| crystal | case | theory | average QTAIM atomic charge of Zr [e] | average QTAIM atomic charge of O [e] |
|---|---|---|---|---|
| antipolar orthorhombic (Pbca) ZrO2 with uncompensated vacancies on 3.12% of the O sites | clamped to the polar phase's (001) plane at 0% biaxial strain, in its own lowest orientation, Zr32O62 cell | r2SCAN+rVV10 | 2.61 | -1.35 |